Simulation summary

Calculations on the reaction SnH4(g) → SnH3* + H* (dissociative adsorption) at neighbouring atoms of two dimers in one row (bare Ge and bare Ge) on clean Si(001)-2×1 (2.36 nm² cell) with r2SCAN+rVV10 (remark: not checked against measurements) yield a pre-reaction adsorption energy, negative when bound of -0.58 eV.
With RPBE//r2SCAN+rVV10, we obtain for the etch step (*Si)2SiBr2 + HBr(g) → (*Si)SiBr3 + *SiH (HBr breaking the Si-Si back bond; once the site has reacted with 1 HBr) on (2×1)-reconstructed Si(100) surface with each dimer atom capped by a single H (1.18 nm² cell) (remark: not checked against measurements) an initial-state adsorption energy Ead (negative for binding) of 0.02 eV and a reaction energy ΔEr (product relative to isolated reactants) of -0.15 eV.
With RPBE//r2SCAN+rVV10, we obtain for the etch step (*O)2ZrF2 + H2O(g) → (*O)ZrF2(OH)···*OH (H2O adding across the Zr-O back bond; once the site has reacted with 1 HF; Zr in place of the reacting Si atom; the site also has a dative bond to *OH) on (101)-oriented α-cristobalite SiO₂ with 4.9 single surface silanol groups per square nanometer (1.63 nm² cell) (remark: not checked against measurements) an initial-state adsorption energy Ead (negative for binding) of -0.40 eV, a reaction energy ΔEr (product relative to isolated reactants) of 0.29 eV and a relative energy of the product at the best site found (separated reactants as zero) of 0.27 eV.
With r2SCAN+rVV10, we obtain for the reaction O-H* + ZnEt2 → O-ZnEt* + C2H6 (first ligand exchange) on hydroxylated monoclinic HfO2(-111), with 2.3 terminal OH and 2.3 bridging OH per nm² (1.31 nm² cell) (remark: not checked against measurements) a pre-reaction adsorption energy, negative when bound of -1.60 eV, an energy of reaction between isolated reactants and isolated products of -1.50 eV, an energy change from the separated reactants to the separated products, at the energetically preferred site found of -1.83 eV, a reaction energy to the adsorbed product state, referenced to the separated reactants, before desorption of -1.90 eV and a ΔE_des of the gaseous product of 0.40 eV.
With rev-vdW-DF2//r2SCAN+rVV10, we obtain for the reaction SiH4(g) + Cl* → SiH3* + HCl(g) (exchange with a surface group; the two bonds swap partners) at a surface Ge atom on Ge(111)-Cl surface (1.25 nm² cell) (remark: not checked against measurements) a pre-reaction adsorption energy, negative when bound of -0.13 eV, an energy of reaction between isolated reactants and isolated products of 0.13 eV, a reaction energy to the adsorbed product state, referenced to the separated reactants, before desorption of -0.04 eV and a ΔE_des of the gaseous product of 0.17 eV.